Calculated properties

r²SCAN+rVV10 predicts that a shorted MIM capacitor with a wurtzite Al0.67Sc0.33N(0001) dielectric and Mo(110) electrodes (8 cation planes thick, ordered alloy with zigzag chains of the rarer cation, bcc Mo strained to fit the film, abrupt single-domain model, with Nb in place of the metal of the electrode's first plane at its top interface, polarized toward the top interface, planes counted from the interface that the polarization points away from) (remark: not checked against measurements) has a density of states at the Fermi level in cation plane 1 of 0.041 per eV per cation, a density of states at the Fermi level in cation plane 2 of 0.0043 per eV per cation, a density of states at the Fermi level in cation plane 3 of 0.00057 per eV per cation, a density of states at the Fermi level in cation plane 4 of 7.7e-05 per eV per cation, a density of states at the Fermi level in cation plane 5 of 0.00020 per eV per cation and a density of states at the Fermi level in cation plane 6 of 0.0010 per eV per cation. r²SCAN+rVV10 predicts that a shorted metal-ferroelectric-metal structure of Pca2_1 Hf0.5Zr0.5O2(001) with Ti-terminated TiN(111) as top and bottom electrodes (8 cation planes thick, ordered alloy, rock-salt TiN strained to fit the film, abrupt single-domain model, polarization counted from cubic fluorite, with Mo in place of the metal of the electrode's first plane at its top interface, polarized away from the top interface, planes counted from the interface that the polarization points away from) (remark: not checked against measurements; the film became distorted at an interface) has a density of states at the Fermi level in cation plane 1 of 0.11 per eV per cation, a density of states at the Fermi level in cation plane 2 of 0.0086 per eV per cation, a density of states at the Fermi level in cation plane 3 of 0.00049 per eV per cation, a density of states at the Fermi level in cation plane 4 of 0.00011 per eV per cation, a density of states at the Fermi level in cation plane 5 of 0.00062 per eV per cation and a density of states at the Fermi level in cation plane 6 of 0.0095 per eV per cation.